Computed values

formula & symmetry & case & functional & remark & formation energy (EF = Eg/2) [eV] \\
\hline
Ba3N2OZn & P4/mmm, no. 123 & S-for-N substitution, in the growth that favours it most & r2SCAN with HSE06 band edges & further charges may be stable & 1.26 \\
calcium scandate & Cmcm, no. 63 & Sc self-interstitial, in the growth that favours it most & r2SCAN with HSE06 band edges & further charges may be stable & -1.36 \\
scheelite-type yttrium orthovanadate & - & Cl-for-O substitution, in the growth that favours it most & r2SCAN with HSE06 band edges & further charges may be stable & 0.89 \\
CaO11P4 & Cmce, no. 64 & Gd-for-Ca substitution, in the growth that favours it most & r2SCAN with HSE06 band edges & further charges may be stable & 0.62 \\